1. clean Ru(0001) versus hydroxylated monoclinic ZrO2(-111) with bridging OH at 4.5 per nm², initial uptake of (1-ethyl-1,4-cyclohexadiene)(ethylbenzene)ruthenium with no inhibitor, precursor pressure of 10 Pa: transition-state theory on rev-vdW-DF2//r2SCAN+rVV10 (no better than guessing on published processes) (remark: this method missed its lab check on sticking probabilities; first steps on ideal surfaces, not a film's selectivity; the limits are for a further step that takes 1 s or no time; this approach missed its lab check on selectivity; uptake on Ru(0001) may be too high; uptake on ZrO2 may be too low) lower limit of log10 of the uptake-rate ratio Ru(0001)/ZrO2 at 150 °C 12.3, lower limit of log10 of the uptake-rate ratio Ru(0001)/ZrO2 at 250 °C 11.1, lower limit of log10 of the uptake-rate ratio Ru(0001)/ZrO2 at 350 °C 10.3, upper end of the range of log10(rate on Ru(0001) / rate on ZrO2) for uptake at 150 °C 17.6, upper end of the range of log10(rate on Ru(0001) / rate on ZrO2) for uptake at 250 °C 18.0, upper end of the range of log10(rate on Ru(0001) / rate on ZrO2) for uptake at 350 °C 18.2